DFT results

CCHCHCCCHO* + O* → CCHCHCCCO* + OH* on Rh(211) by RPBE//rev-vdW-DF2 (remark: not checked against measurements) => ΔE of reaction with adsorbates at infinite separation 0.01 eV
PH<sub>3</sub>/NiSi(010) (Ni/Si-terminated, axis convention b < a < c) by rev-vdW-DF2 (remark: this method missed its lab check on binding energies) => Gibbs free energy change on adsorption (harmonic) at 200 °C and 10 Pa 0.15 eV, Gibbs free energy change on adsorption (harmonic) at 300 °C and 10 Pa 0.38 eV, Gibbs free energy change on adsorption (harmonic) at 400 °C and 10 Pa 0.60 eV
CoO* → Co* + O* on Co(0001) by harmonic transition-state theory on RPBE//rev-vdW-DF2 (remark: the saddle has no imaginary mode on a rigid slab) => log₁₀ of the forward rate constant k<sub>f</sub> (s⁻¹) at 200 °C 11.7, log₁₀ of the forward rate constant k<sub>f</sub> (s⁻¹) at 300 °C 11.8, log₁₀ of the forward rate constant k<sub>f</sub> (s⁻¹) at 400 °C 11.9, log10(k<sub>rev</sub>/s⁻¹) at 300 °C, per site at unit coverages 9.7
Si<sub>2</sub>Ti in Fddd, #70, freestanding [010]-oriented nanowire, 0.57 nm in diameter,, crystal axes a, b, c in increasing length, each repeating unit containing 15 atoms as Ti<sub>5</sub>Si<sub>10</sub>, conduction along the wire length at 300 K by r²SCAN (remark: not checked against measurements; partly reconstructed from the ideal cut) => ballistic Landauer conductance at μ − E<sub>F</sub> = -0.2 eV 0.941 G₀, ballistic Landauer conductance at μ − E<sub>F</sub> = -0.1 eV 0.274 G₀, ballistic Landauer conductance at μ − E<sub>F</sub> = +0.1 eV 0.171 G₀, ballistic Landauer conductance at μ − E<sub>F</sub> = +0.2 eV 1.41 G₀